Simulation summary

Q: What does transition-state theory on r²SCAN+rVV10 give for the reaction Ta-O-H* + HfCl4 → Ta-O-HfCl3* + HCl (next cycle's ligand exchange; following O-H* + TaCl5 → O-TaCl4* + HCl and then O-TaCl4* + H2O → O-TaCl3(OH)* + HCl and then O-TaCl3(OH)* + H2O → O-TaCl2(OH)2* + HCl and then O-TaCl2(OH)2* + H2O → O-TaCl(OH)3* + HCl and then O-TaCl(OH)3* + H2O → O-Ta(OH)4* + HCl; the grafted Ta is bonded to one O and one OH of the surface) on α-cristobalite SiO2(101) with single silanols (one OH per surface Si) at 4.9 per nm² (surface supercell of 1.63 nm²) (remark: this method missed its lab check on barriers; a higher saddle may lie on the way; the products lie above the transition state)?
A: The base-10 logarithm of the rate constant (s⁻¹) at 100 °C, with the adsorbed state as the initial state is -0.3, the base-10 logarithm of the rate constant (s⁻¹) at 200 °C, with the adsorbed state as the initial state is 2.5, the base-10 logarithm of the rate constant (s⁻¹) at 300 °C, with the adsorbed state as the initial state is 4.3 and the base-10 logarithm of the rate constant (s⁻¹) at 400 °C, with the adsorbed state as the initial state is 5.5.

Q: What does transition-state theory on HSE06-D3(BJ)//r²SCAN+rVV10 with a ωB97M-V cluster correction give for the etch step (*Si)2(*SiH)SiF + HF(g) + H2O(g) → (*Si)2SiF2 + *SiH2 + H2O(g) (HF breaking the Si-Si dimer bond, with H2O as the proton's relay; biaxially strained by -2%) on Si(100)-(2×1), with one H on each dimer atom (1.14 nm² cell) (remark: r2SCAN+rVV10 missed its lab check on barriers)?
A: The log10 of the forward rate constant (s⁻¹) at 25 °C, starting from the adsorbed reactant is -7.3, the log10 of the forward rate constant (s⁻¹) at 250 °C, starting from the adsorbed reactant is 0.5 and the log10 of the forward rate constant (s⁻¹) at 600 °C, starting from the adsorbed reactant is 4.6.

Q: What does transition-state theory on HSE06-D3(BJ)//r²SCAN+rVV10 give for the reaction SiHCl3(g) → SiHCl2* + Cl* (dissociative adsorption; SiHCl2 goes to the Ge atom and Cl to the Si atom) at the two atoms of one dimer (bare Si and bare Ge) on otherwise H-passivated Si(001)-2×1 surface (surface supercell of 2.36 nm²) (remark: r2SCAN+rVV10 missed its lab check on barriers)?
A: The base-10 logarithm of the rate constant (s⁻¹) at 800 °C, with the adsorbed state as the initial state is 10.7 and the base-10 logarithm of the rate constant (s⁻¹) at 1000 °C, with the adsorbed state as the initial state is 10.8.

Q: What does transition-state theory on RPBE//r²SCAN+rVV10 give for the reaction O-HfCl3* + H2O → O-HfCl2(OH)* + HCl (co-reactant's ligand exchange; following O-H* + HfCl4 → O-HfCl3* + HCl; the grafted Hf is bonded to one O and one OH of the surface) on amorphous HfO2 with 6.7 OH per nm² (1.19 nm² cell) (remark: r2SCAN+rVV10 missed its lab check on barriers; one patch of a glass that a learned potential made; the barrier may be largely the molecule's release from another site; the products lie above the transition state)?
A: The base-10 logarithm of the rate constant (s⁻¹) at 300 °C, with the adsorbed state as the initial state is 7.5 and the base-10 logarithm of the rate constant (s⁻¹) at 400 °C, with the adsorbed state as the initial state is 8.2.

Task: estimate the transition-state theory on ωB97M-V//r²SCAN+rVV10 result for the reaction O-H* + BCl3 → O-BCl2* + HCl (first ligand exchange) on α-Al2O3(0001), hydroxylated, 15.3 bridging OH groups/nm² (surface supercell of 1.37 nm²) (remark: r2SCAN+rVV10 missed its lab check on barriers; the products lie above the transition state).
Answer: base-10 logarithm of the rate constant (s⁻¹) at 100 °C, with the adsorbed state as the initial state 8.3, base-10 logarithm of the rate constant (s⁻¹) at 200 °C, with the adsorbed state as the initial state 9.2, base-10 logarithm of the rate constant (s⁻¹) at 300 °C, with the adsorbed state as the initial state 9.9 and base-10 logarithm of the rate constant (s⁻¹) at 400 °C, with the adsorbed state as the initial state 10.3